Calculated properties

We ran r²SCAN+rVV10 on the reaction O-H* + MoO2Cl2 → O-MoO2Cl* + HCl at a full inhibitor layer of aniline (bound by aniline + OH* → C6H6N* + H2O; 4.5 per nm²) on a-Al2O3 with a surface OH coverage of 7.2 per nm² (1.11 nm² cell) (remark: an unconfirmed saddle; one patch of a glass that a learned potential made; the slab has a lower form) and found that its Bader charge of the reacting O atom at the transition state is -1.59 e, its Bader charge of the reacting H atom at the transition state is 0.40 e, its Bader charge of the reacting Mo atom at the transition state is 2.47 e and its Bader charge of the reacting Cl atom at the transition state is -0.37 e.

When the reaction O-H* + HfCl4 → O-HfCl3* + HCl at a full inhibitor layer of (dimethylamino)trimethylsilane (bound by SiMe3(NMe2) + H* → SiC3H9* + C2H7N; 2.8 per nm²) on a-SiO2 with a surface OH coverage of 4.1 per nm² (1.45 nm² cell) is calculated with r²SCAN+rVV10 (remark: one patch of a glass that a learned potential made; the slab has a lower form), the Bader charge of the reacting O atom at the transition state is -1.50 e, the Bader charge of the reacting H atom at the transition state is 0.44 e, the Bader charge of the reacting Hf atom at the transition state is 2.53 e and the Bader charge of the reacting Cl atom at the transition state is -0.46 e.

When the reaction [C2H3O2]* + Ru(tmm)(CO)3 → [C2H3O2]Ru(tmm)(CO)2* + CO (Ru(tmm)(CO)3 = tricarbonyl(trimethylenemethane)ruthenium) at a full inhibitor layer of acetic acid (bound by AcOH + OH* → C2H3O2* + H2O; 4.1 per nm²) on a-TiO2 with a surface OH coverage of 4.1 per nm² (1.46 nm² cell) is calculated with r²SCAN+rVV10 (remark: an unconfirmed saddle; one patch of a glass that a learned potential made), the Bader charge of the reacting O atom at the transition state is -1.24 e, the Bader charge of the reacting Ru atom at the transition state is 0.89 e and the Bader charge of the reacting C atom at the transition state is 1.14 e.

We ran r²SCAN+rVV10 on the reaction O-H* + HfCp(OMe)3 → O-Hf(OMe)3* + CpH (HfCp(OMe)3 = (cyclopentadienyl)trimethoxohafnium) on β-Si3N4(0001) with 6.0 OH and 6.0 NH per nm² (1.50 nm² cell) (remark: the slab has a lower form) and found that its Bader charge of the reacting O atom at the transition state is -1.49 e, its Bader charge of the reacting H atom at the transition state is 0.42 e and its Bader charge of the reacting Hf atom at the transition state is 2.61 e.

We ran r²SCAN+rVV10 on the etch step *Hf + *OH + HI(g) → *Hf-I + H2O(g) (HI turning OH into H2O) on hydroxylated monoclinic HfO2(001), with 7.6 bridging OH per nm² (1.06 nm² cell) and found that its Bader charge of the reacting O atom at the transition state is -1.25 e, its Bader charge of the reacting I atom at the transition state is -0.22 e and its Bader charge of the reacting H atom at the transition state is 0.18 e.